First-principles data

According to PBEsol, Sc6HfZr2 (Amm2) has a bulk modulus of 71 GPa. At the r²SCAN+rVV10 level, Ba11Ga9C60 (Amm2) shows a volume of 15.3 Å³/atom. According to r²SCAN+rVV10, the (010) surface of K2Pb2Te3 (C2/c) (remark: about 1.2 eV less on a face of like energy) has a semilocal electron affinity of 3.30 eV and a semilocal ionisation energy of 4.25 eV. According to r2SCAN, Zr6ON6 (R3m) has a density of 6.86 g/cm³, an energy above competing phases of 84 meV/atom, a cohesive energy of 7.10 eV/atom and a states at Fermi level of 0.23 per eV per atom. According to G0W0 from r²SCAN, α-NaAlO2 (R-3m) has a calculated least direct gap by G0W0 with spin-orbit coupling of 8.52 eV and a calculated excess of the least direct gap over the band gap by G0W0 with spin-orbit coupling of 0.00 eV. At the r2SCAN level, the (100) surface of Mg6Rh (Cmcm) shows a work function of 3.43 eV. At the r2SCAN level, VAlO4 (Cmcm) shows a formation energy of -2.84 eV/atom. Measurements on SiO2 (phase not stated) find a mean surface energy of 0.307 J/m² (silica). According to r2SCAN, the SiO2 (100) surface (I-42d) (remark: may be polar) has a surface energy of 3.25 J/m2. At the r2SCAN level, the LaCsTe2 (0001) surface (R-3m) (remark: may be polar) shows a surface energy of 0.80 J/m2. At the r2SCAN level, Ta2CSe (R-3m) shows a magnetic moment of 0.00 μB/atom. At the r2SCAN level, Zr7As8 (Fm-3m) shows a volume of 21.4 Å³/atom. At the r2SCAN level, K6Ir2O9 (Pmmn) shows a volume of 17.6 Å³/atom. According to the study of a defect (r²SCAN+rVV10, against HSE06's band edges), interstitial H in Cd2GeSiAs4 (I-4) has a defect's formation energy in mid-gap, under the growth that favours it of 1.52 eV. At the PBEsol level, MoGeSb (P4/nmm) shows a volume of 17.9 Å³/atom. According to HSE06, SmEr3S6 (P21/m) (remark: 4f levels left out) has a calculated least direct gap of 1.83 eV. According to r²SCAN+U, NaMn5Al4Si5O24As (I-4c2) has a density of 4.19 g/cm³. According to r2SCAN, CuBS2 (Pca21) has a density of 4.08 g/cm³, an energy above competing phases of -12 meV/atom and a cohesive energy of 4.44 eV/atom. According to DD-r²SCANH with spin-orbit coupling, Cd2Ca6As2S5 (R-3m) has a calculated band gap of 1.87 eV. According to r2SCAN, half-Heusler PbPtHf has a volume of 22.1 Å³/atom. According to r2SCAN, Ti3BN (Pnma) has a volume of 11.7 Å³/atom. According to r2SCAN, Pt4Ir2OsNi2Co (P4mm) (remark: the magnetic order is undecided) has a magnetic moment of 0.00 μB/atom. At the r2SCAN level, the WV2 (02-21) surface (P-3m1) shows a surface energy of 3.17 J/m2. At the r²SCAN+rVV10 level, Th5Mn2Ni2N9 (I4/mmm) shows a density of 10.11 g/cm³, an energy above competing phases of 192 meV/atom, a cohesive energy of 6.36 eV/atom and a states at Fermi level of 0.21 per eV per atom. According to HSE06, Ca4Li4Si2S5 (P-3m1) has a calculated least direct gap of 1.61 eV. At the r2SCAN level, Os4Ta3Li (Im-3m) shows a formation energy of -0.33 eV/atom. According to r2SCAN, a neutral Cu vacancy in Cu2WTe4 (I-42m) (Cu-rich) has a formation energy of 1.07 eV. According to r2SCAN, Zr9Be8PbSi8Bi (P2/m) has a formation energy of -0.71 eV/atom. According to HSE06 with spin-orbit coupling where it matters, averaged at 300 K, over all directions, NH4GeCl3 (Pna21) (carriers: holes) has a mean hole mass in HSE06 of 0.68 mₑ. According to PBEsol, AlCuCaLi (F-43m) has a shear modulus of 10 GPa and a Young's modulus of 29 GPa. According to RPBE, the (103) surface of LaNi2Si2 (I4/mmm) has an adsorption energy of H by RPBE of -0.35 eV, an adsorption energy of N by RPBE of -0.86 eV and an adsorption energy of H less that of N by RPBE of 0.50 eV. According to r2SCAN, the H interstitial in PdLa2 (Pnma) has a binding energy of one added H atom of 0.75 eV, a volume that one added H atom takes up of 6.4 Å³ and a change of the cell's net moment with one H atom added of 0.00 μB. According to r²SCAN+rVV10, In2Sc2LuNaSe6 (Cmcm) has a volume of 25.0 Å³/atom.